Computed values

Calculations on a Ga atom (bonded to 5 O at 1.82 to 2.01 Å) in amorphous In-Ga-Zn-O (In:Ga:Zn = 1:3:2) (defect-free, melt-quenched sample 3) with HSE06 on r2SCAN geometries (remark: such values missed their lab check; a learned potential made the glass) yield a ⁷¹Ga quadrupole coupling constant (C_Q) of -17.6 MHz. Calculations on a Ga atom (bonded to 4 O; to 5 O without the defect; 2.27 Å from the defect) at an O vacancy holding one H (charge -1; as H on metal; the missing O was bonded to 2 Ga and 2 Zn; nearest metals Zn at 1.3 Å, Zn at 1.6 Å, Ga at 2.3 Å, In at 2.8 Å and Ga at 3.2 Å) in amorphous InGaZnO4 cooled from the melt at 3 K/ps with HSE06 on r2SCAN geometries (remark: such values missed their lab check; a learned potential made the glass; it may ionize in a larger cell; metals trap two of the electrons, and in HSE06 such forms are almost never as stable as charge +1) yield a ⁷¹Ga quadrupole coupling constant (C_Q) of 20.3 MHz. Calculations on a Ga atom (bonded to 5 O at 1.84 to 2.23 Å) in amorphous In-Ga-Zn-O (In:Ga:Zn = 2:1:1) (defect-free, melt-quenched sample 1) with LAK on r2SCAN geometries (remark: such values missed their lab check; a learned potential made the glass; the sign means little, as η is near 1) yield a ⁷¹Ga quadrupole coupling constant (C_Q) of -25.9 MHz. With HSE06 on r2SCAN geometries, we obtain for a Ga atom (bonded to 4 O at 1.85 to 1.88 Å) in amorphous In-Ga oxide (In:Ga = 1:5) (defect-free, quenched sample 2) (remark: such values missed their lab check; a learned potential made the glass) a ⁷¹Ga quadrupole coupling constant (C_Q) of 13.4 MHz. Calculations on a Ga atom (bonded to 4 O; to 5 O without the defect; 2.69 Å from the defect) at an O vacancy holding one H (charge -1; as H on metal; the missing O was bonded to 2 In and 2 Zn; nearest metals Zn at 2.0 Å, In at 2.1 Å, In at 2.3 Å, Zn at 2.4 Å and Ga at 2.7 Å) in amorphous In-Ga-Zn-O (In:Ga:Zn = 2:1:2) with DFT-r2SCAN (remark: such values missed their lab check; a learned potential made the glass; it may ionize in a larger cell; metals trap two of the electrons, and in HSE06 such forms are almost never as stable as charge +1) yield a ⁷¹Ga quadrupole coupling constant (C_Q) of -25.9 MHz and a η (EFG) of 0.53. Calculations on a Ga atom (with a share of the trapped electrons; neighbours O at 1.79, 1.85, 1.87 and 1.93 Å; nearest metal In at 3.05 Å; 2.28 Å from the defect) at an O vacancy (charge 0; the missing O was bonded to 2 In, 1 Ga and 1 Zn; nearest metals Zn at 1.8 Å, In at 1.8 Å, Ga at 2.3 Å, In at 2.6 Å and Zn at 3.3 Å) in amorphous In-Ga-Zn oxide (In:Ga:Zn = 1:3:6) with DFT-r2SCAN (remark: such values missed their lab check; a learned potential made the glass; it may ionize in a larger cell) yield a ⁷¹Ga quadrupole coupling constant (C_Q) of 31.7 MHz and a η (EFG) of 0.44. With DFT-r2SCAN, we obtain for a Ga atom (bonded to 4 O at 1.79 to 1.93 Å) in amorphous indium-gallium oxide (1:2 In:Ga) (defect-free, melt-quenched sample 2) (remark: such values missed their lab check; a learned potential made the glass) a ⁷¹Ga quadrupole coupling constant (C_Q) of 24.1 MHz and a η (EFG) of 0.52. Calculations on a Ga atom (bonded to 4 O at 1.81 to 1.89 Å) in amorphous In-Ga-Zn-O (In:Ga:Zn = 3:1:2) (defect-free, melt-quenched sample 6) with LAK on r2SCAN geometries (remark: such values missed their lab check; a learned potential made the glass) yield a ⁷¹Ga quadrupole coupling constant (C_Q) of -16.3 MHz. With HSE06 on r2SCAN geometries, we obtain for a Ga atom (bonded to 5 O; 3.54 Å from the defect) at an O vacancy (charge 0; the missing O was bonded to 2 In and 1 Ga; nearest metals In at 1.8 Å, In at 2.3 Å, Ga at 3.0 Å, Ga at 3.1 Å and Ga at 3.3 Å) in amorphous indium-gallium oxide (1:1 In:Ga) (remark: such values missed their lab check; a learned potential made the glass) a ⁷¹Ga quadrupole coupling constant (C_Q) of 8.7 MHz. With LAK on r2SCAN geometries, we obtain for a Ga atom (bonded to 4 O; 2.97 Å from the defect) at interstitial H (charge -1; as H on metal; nearest metals Ga at 1.6 Å, Ga at 2.8 Å, Ga at 2.9 Å, Ga at 3.0 Å and Ga at 3.2 Å) in non-crystalline Ga2O3 (remark: such values missed their lab check; a learned potential made the glass; usually not the lowest form at this charge) a ⁷¹Ga quadrupole coupling constant (C_Q) of 22.8 MHz. With DFT-r2SCAN, we obtain for a Ga atom (bonded to 4 O; 3.48 Å from the defect) at interstitial H (charge +1; as a hydroxyl; nearest metals In at 2.7 Å, Ga at 2.7 Å, In at 2.8 Å, In at 2.8 Å and Ga at 3.2 Å) in amorphous In-Ga-Zn-O (In:Ga:Zn = 4:2:3) (remark: such values missed their lab check; a learned potential made the glass) a ⁷¹Ga quadrupole coupling constant (C_Q) of 14.7 MHz and a η (EFG) of 0.85. With LAK on r2SCAN geometries, we obtain for a Ga atom (bonded to 4 O; 3.51 Å from the defect) at interstitial H (charge -1; as H on metal; nearest metals Zn at 1.6 Å, Zn at 1.7 Å, Zn at 2.9 Å, Ga at 3.0 Å and Zn at 3.2 Å) in amorphous gallium-zinc oxide (1:2 Ga:Zn) (remark: such values missed their lab check; a learned potential made the glass; usually not the lowest form at this charge) a ⁷¹Ga quadrupole coupling constant (C_Q) of 16.8 MHz. With r2SCAN with semicore states, we obtain for a Ga atom (bonded to 4 O at 1.84 to 1.90 Å) (the lower in coupling of 2 such) in amorphous In-Ga-Zn-O (In:Ga:Zn = 3:2:1) (defect-free, melt-quenched sample 2) (remark: such values missed their lab check; a learned potential made the glass) a ⁷¹Ga quadrupole coupling constant (C_Q) of 20.7 MHz. With HSE06 on r2SCAN geometries, we obtain for a Ga atom (bonded to 4 O; to 5 O without the defect; 2.36 Å from the defect) at an O vacancy (charge +2; the missing O was bonded to 1 In and 2 Ga; nearest metals Ga at 2.2 Å, In at 2.3 Å, Ga at 2.4 Å, Ga at 3.4 Å and Zn at 3.5 Å) in amorphous In-Ga-Zn-O (In:Ga:Zn = 2:3:1) (remark: such values missed their lab check; a learned potential made the glass) a ⁷¹Ga quadrupole coupling constant (C_Q) of 9.0 MHz. With DFT-r2SCAN, we obtain for a Ga atom (bonded to 5 O; 2.71 Å from the defect) at interstitial H (charge -1; as a hydroxyl; nearest metals In at 2.4 Å, In at 2.6 Å, In at 2.6 Å, Ga at 2.7 Å and In at 3.0 Å) in amorphous In-Ga-Zn oxide (In:Ga:Zn = 5:1:3) (remark: such values missed their lab check; a learned potential made the glass; the structure isn't a minimum in HSE06; it may ionize in a larger cell; metals trap two of the electrons, and in HSE06 such forms are almost never as stable as charge +1) a ⁷¹Ga quadrupole coupling constant (C_Q) of -19.8 MHz and a η (EFG) of 0.56. Calculations on a Ga atom (bonded to 5 O; to 4 O without the defect; 2.50 Å from the defect) at interstitial H (charge -1; as a hydroxyl; nearest metals Ga at 2.4 Å, Ga at 2.4 Å, Ga at 2.5 Å, Ga at 2.5 Å and Ga at 2.6 Å) in amorphous gallium-zinc oxide (2:1 Ga:Zn) with HSE06 on r2SCAN geometries (remark: such values missed their lab check; a learned potential made the glass; metals trap two of the electrons, and in HSE06 such forms are almost never as stable as charge +1) yield a ⁷¹Ga quadrupole coupling constant (C_Q) of 20.3 MHz.